First-principles data

Task: estimate the GGA-PBE result for AgAuPt₃ (#2).
Answer: D(E) averaged from about 0.4 eV below to about 0.4 eV above EF 0.860 states/eV per atom

Q: What does PBE+rVV10L give for HfTiSi2 (Pmn21)?
A: The D(E) averaged from about 0.4 eV below to about 0.4 eV above EF is 0.358 states/eV per atom.

Q: What does revTPSS give for the Zn_As⁰ defect (next to 1 Sn and 3 Zn) in SnZnAs₂ (#160) (28-atom cell)?
A: The D(E) averaged from about 0.4 eV below to about 0.4 eV above EF is 0.217 states/eV per atom.

Q: What does LDA give for the Vac_Zr⁰ defect in CrB-type ZrSi (24-atom cell)?
A: The D(E) averaged from about 0.4 eV below to about 0.4 eV above EF is 0.427 states/eV per atom.